Computed values

amorphous WO3, reaction W-O + H2S → W-SH + H-O of one molecule with one W-O bond, at one 1.81 Å bond picked as typical, with the attacked W bonded to 4 O, and the leaving O to 2 W at an angle of 124° to the bond, at the transition state by r2SCAN+rVV10 (remark: a learned potential made the glass; its cells are open ones, with large voids; the attacked bond doesn't fully break) → atoms-in-molecules (AIM) charge on the W undergoing attack 2.82 e, Bader charge q(O) of the leaving atom -1.17 e, net Bader charge on the reacting molecule's S -0.40 e, QTAIM charge of the transferred H atom 0.46 e